Computed values

CoAgBi6 intermetallic (space group R-3, rhombohedral) by BEEF-vdW -> volume 29 Å^3/atom
HfZrAg8 (space group C2/m) by GGA-PBEsol -> volume 17 Å^3/atom